First-principles data

[HSE06 with independent particles] Ga4SnGeTe2 (space group I-42m), wavelength: 248: α at 248 nm based on the HSE06 electronic structure = 145.14 per μm, HSE06 high-frequency dielectric constant in the independent-particle approximation = 12.00